Calculated properties

Crystal  Symmetry  System  Theory  Remark  Result
τ-Co23B6  -  neutral C interstitial, 29-atom cell, Co-rich  vdW-DF-cx  doubtful: it includes the strain energy of another functional's geometry  energy of formation 0.6 eV
In6Ga2P6AsSb  Cm  -  AM05  -  formation energy -0.2 eV per atom
PtPdAu2  P2/m  neutral Au vacancy (next to 6 Au, 2 Pd and 4 Pt), 32-atom cell  PBE  -  mean outward relaxation of the nearest neighbours around the defect -0.057 Å; largest host-atom relaxation distance 0.094 Å
Y2CaTe4  P2/m, No. 10  -  vdW-DF-cx  -  formation energy -1.6 eV per atom
ordered Sc0.25Ga0.75N  Pm-3m, No. 221  -  PBE0  -  calculated energy gap 1.8 eV
(0001) hexagonal SnNi3 surface  -  8.4 Å film  LDA  -  work function Φ 4.9 eV
1T-HfS2  P-3m1, No. 164  -  HSE06  -  calculated minimum direct band gap 2.682 eV
L12 CuAu3  -  Ni-for-Cu substitution, 1 in 8  SevenNet-l3i5 (machine-learned potential)  -  substitution energy 0.5 eV
ordered W0.5Mo0.5Se2  Cc, No. 9  two-dimensional (2D) nanosheet, 1 layer  PBE+D3(BJ)  doubtful  average electron effective mass 0.72 m_0
(001) Si surface  Ia-3, No. 206  6.7 Å film, hydrogen-capped  r²SCAN  -  distance between the slab's top and bottom atomic planes, not counting H 4.475 Å; d_min (non-H atoms only) 2.303 Å
TiHf2N3  Immm, No. 71  -  LDA  -  DOS within ~0.4 eV of E_F 0.366 states/eV per atom
SrHBr  P4/nmm, No. 129  -  r²SCAN  -  average electron effective mass 0.54 m_0